## tetragonal TaNbSn$_4$ in I422
PBEsol+DMFT results
largest lasting moment of a d shell in the paramagnet: 0.155 μB
largest instantaneous moment of a d shell: 1.730 μB
mass enhancement of the quasiparticles: 1.049

## orthorhombic manganese selenate (MnSeO$_4$) in Pnma
PBEsol+DMFT results
remark: not the ground state
largest lasting moment of a d shell in the paramagnet: 4.855 μB
largest instantaneous moment of a d shell: 4.869 μB

## CoMnS3 in P21/m
PBEsol+DMFT results
largest lasting moment of a d shell in the paramagnet: 2.395 μB
largest instantaneous moment of a d shell: 2.834 μB

## trigonal Pd$_2$NiTe$_6$ in P$\bar{3}$1m
PBEsol+DMFT results
largest lasting moment of a d shell in the paramagnet: 0.084 μB
largest instantaneous moment of a d shell: 1.015 μB
mass enhancement of the quasiparticles: 1.071

## orthorhombic CoPt$_3$ in Pmmm
PBEsol+DMFT results
largest lasting moment of a d shell in the paramagnet: 1.501 μB
largest instantaneous moment of a d shell: 1.884 μB
mass enhancement of the quasiparticles: 2.433

## MoIr3 in P63/mmc, (0001) surface, 4.4 Å film
PBEsol+DMFT results
largest lasting moment of a d shell in the paramagnet: 0.102 μB
largest instantaneous moment of a d shell: 1.798 μB
mass enhancement of the quasiparticles: 1.028

## monoclinic MgSnFeF$_6$ in C2, neutral fluorine vacancy (site 1 of 3), 27-atom supercell
PBEsol+DMFT results
largest lasting moment of a d shell in the paramagnet: 3.919 μB
largest instantaneous moment of a d shell: 3.930 μB

## Ba3Nb4O12 in Im-3m, Ca substituting for Ba, 1 in 6
PBEsol+DMFT results
largest lasting moment of a d shell in the paramagnet: 0.129 μB
largest instantaneous moment of a d shell: 1.419 μB

## monoclinic Fe$_{10}$Co$_{12}$AlIn in C2/m
PBEsol+DMFT results
largest lasting moment of a d shell in the paramagnet: 2.501 μB
largest instantaneous moment of a d shell: 2.732 μB

## (010) double perovskite Ca$_2$CoTeO$_6$ surface, 11.2 Å thick film
PBEsol+DMFT results
largest lasting moment of a d shell in the paramagnet: 3.686 μB
largest instantaneous moment of a d shell: 3.724 μB

## monoclinic Mo$_2$VSe$_6$ in Cm
PBEsol+DMFT results
largest lasting moment of a d shell in the paramagnet: 0.431 μB
largest instantaneous moment of a d shell: 1.867 μB
mass enhancement of the quasiparticles: 1.335

## tetragonal Co$_8$Fe$_4$Si$_3$Ge in P4/mmm
PBEsol+DMFT results
largest lasting moment of a d shell in the paramagnet: 2.602 μB
largest instantaneous moment of a d shell: 2.800 μB

## cubic ZrNbMn$_2$ in Fm$\bar{3}$m
PBEsol+DMFT results
largest lasting moment of a d shell in the paramagnet: 0.363 μB
largest instantaneous moment of a d shell: 1.941 μB

## rhombohedral MnIn$_2$GeO$_6$ in R3, neutral indium vacancy (site 2 of 2), 40-atom supercell
PBEsol+DMFT results
largest lasting moment of a d shell in the paramagnet: 4.838 μB
largest instantaneous moment of a d shell: 4.854 μB

## H4Pb2CuO4Cl2 in P4mm, S substituting for Cl (1-fold site), 1 in 4
PBEsol+DMFT results
largest lasting moment of a d shell in the paramagnet: 0.861 μB
largest instantaneous moment of a d shell: 0.972 μB

## rhombohedral NbW$_2$B$_6$ in R$\bar{3}$m
PBEsol+DMFT results
largest lasting moment of a d shell in the paramagnet: 0.000 μB
largest instantaneous moment of a d shell: 1.672 μB
mass enhancement of the quasiparticles: 1.021

## cubic CrIr$_3$ in Pm$\bar{3}$m, germanium at the chromium position, site fraction 1/8
PBEsol+DMFT results
largest lasting moment of a d shell in the paramagnet: 1.194 μB
largest instantaneous moment of a d shell: 2.342 μB

## (10$\bar{1}$1) rhombohedral MgNi$_4$P$_2$ surface in R$\bar{3}$m, 9.7 Å thick film
PBEsol+DMFT results
largest lasting moment of a d shell in the paramagnet: 0.110 μB
largest instantaneous moment of a d shell: 0.994 μB
mass enhancement of the quasiparticles: 1.361

## NbB in I41/amd
PBEsol+DMFT results
largest lasting moment of a d shell in the paramagnet: 0.082 μB
largest instantaneous moment of a d shell: 1.682 μB
mass enhancement of the quasiparticles: 1.069

## η-Mn3N2 in I4/mmm
PBEsol+DMFT results
remark: not the ground state
largest lasting moment of a d shell in the paramagnet: 4.089 μB
largest instantaneous moment of a d shell: 4.211 μB

## tetragonal Ta$_5$Ru in P4/mmm
PBEsol+DMFT results
largest lasting moment of a d shell in the paramagnet: 0.000 μB
largest instantaneous moment of a d shell: 1.508 μB
mass enhancement of the quasiparticles: 1.015

## monoclinic Co$_4$PtNi$_8$ in C2/m
PBEsol+DMFT results
largest lasting moment of a d shell in the paramagnet: 1.322 μB
largest instantaneous moment of a d shell: 1.774 μB
mass enhancement of the quasiparticles: 2.818

## Ni5In in Cmmm
PBEsol+DMFT results
largest lasting moment of a d shell in the paramagnet: 0.225 μB
largest instantaneous moment of a d shell: 1.019 μB
mass enhancement of the quasiparticles: 1.988

## HfFePdAl in I-4m2, neutral Pd vacancy, 32-atom cell
PBEsol+DMFT results
largest lasting moment of a d shell in the paramagnet: 1.440 μB
largest instantaneous moment of a d shell: 2.083 μB

## LaCrFeP2 in I-4m2, Ni substituting for Fe, 1 in 5
PBEsol+DMFT results
largest lasting moment of a d shell in the paramagnet: 1.564 μB
largest instantaneous moment of a d shell: 2.457 μB

## trigonal Sc$_3$Zr$_3$MnAs$_2$ in P31m
PBEsol+DMFT results
largest lasting moment of a d shell in the paramagnet: 0.514 μB
largest instantaneous moment of a d shell: 2.024 μB

## monoclinic La$_2$NiPtO$_6$ in C2/m, aluminum at the nickel position, site fraction 1/4
PBEsol+DMFT results
remark: not the ground state
largest lasting moment of a d shell in the paramagnet: 1.796 μB
largest instantaneous moment of a d shell: 1.865 μB

## V2FePt3 in Cmmm, (010) surface, 5.7 Å film
PBEsol+DMFT results
remark: not the ground state
largest lasting moment of a d shell in the paramagnet: 2.317 μB
largest instantaneous moment of a d shell: 2.644 μB

## tetragonal TiWCo$_3$Pt$_3$ in P$\bar{4}$m2
PBEsol+DMFT results
largest lasting moment of a d shell in the paramagnet: 1.034 μB
largest instantaneous moment of a d shell: 1.645 μB
mass enhancement of the quasiparticles: 1.995

## Fe2PtNi in I4/mmm, Al substituting for Fe, 1 in 16
PBEsol+DMFT results
largest lasting moment of a d shell in the paramagnet: 2.405 μB
largest instantaneous moment of a d shell: 2.696 μB

## cubic perovskite strontium ferrate(IV), indium at the iron position, site fraction 1/7
PBEsol+DMFT results
largest lasting moment of a d shell in the paramagnet: 3.588 μB
largest instantaneous moment of a d shell: 3.765 μB

## trigonal Ti$_2$Mo$_2$S$_7$Te in P3m1, neutral antisite molybdenum on the titanium sublattice (6-fold site), 36-atom supercell
PBEsol+DMFT results
largest lasting moment of a d shell in the paramagnet: 0.306 μB
largest instantaneous moment of a d shell: 1.766 μB